First-principles data

- Cd₃ZnSeSTe₂ (space group Cm, no. 8): GGA-PBEsol average distance from Se to its 4 nearest neighbors 2.613 Å, average distance from S to its 4 nearest neighbors 2.517 Å
- TaMoTe3Se, sheet: PBEsol+SOC (remark: doubtful: it includes the strain energy of another functional's geometry) ΔE_f -0.36 eV atom⁻¹